{"formula": "ordered Ta₀.₅Nb₀.₅O₂", "sg": "I4₁md", "xc": "HSE06", "theoretical energy band gap [eV]": 1.1}
{"formula": "Co2PdSe6", "sg": "C2/m", "xc": "HSE06", "theoretical energy band gap [eV]": 0.0}
{"formula": "BiGaIr₂Nb₂", "sg": "I4̄2d", "xc": "HSE06", "theoretical energy band gap [eV]": 1.1}
{"formula": "PbTcO4F", "sg": "C2/m", "xc": "HSE06", "theoretical energy band gap [eV]": 3.3}
{"formula": "Sc6Ni16Si7", "sg": "Fm-3m", "xc": "r²SCAN", "theoretical energy band gap [eV]": 0.0}
{"formula": "AsO₇PZn₂", "sg": "Cm", "xc": "HSE06", "theoretical energy band gap [eV]": 4.7}
{"formula": "Ca₂Cl₇Rb₃", "sg": "I4/mmm", "xc": "HSE06", "theoretical energy band gap [eV]": 6.3}
{"formula": "At₆PaRb₂", "sg": "Fm3̄m", "xc": "r2SCAN+rVV10", "theoretical energy band gap [eV]": 1.1}
{"formula": "CoFr₂S₂", "sg": "Ibam", "xc": "r2SCAN+rVV10", "theoretical energy band gap [eV]": 1.5}
{"formula": "Rb2TiBr2Cl4", "sg": "I4/mmm", "xc": "r2SCAN+rVV10", "theoretical energy band gap [eV]": 2.0}
{"formula": "Br₂Cl₄K₂U", "sg": "C2/m", "xc": "HSE06", "theoretical energy band gap [eV]": 3.2}
{"formula": "FI₄Pa", "sg": "I4/m", "xc": "HSE06", "theoretical energy band gap [eV]": 2.4}
{"formula": "Br₅Cs₂FSn", "sg": "I4mm", "xc": "HSE06", "theoretical energy band gap [eV]": 2.8}
{"formula": "CCo₁₂Ge₄", "sg": "P4/mmm", "xc": "HSE06", "theoretical energy band gap [eV]": 0.0}
{"formula": "Sc₂SeSi", "sg": "R3̄m", "xc": "r²SCAN", "theoretical energy band gap [eV]": 0.0}
{"formula": "C₁₀H₁₂Br₄CuN₂", "sg": "C2/c", "xc": "r2SCAN+rVV10", "theoretical energy band gap [eV]": 0.8}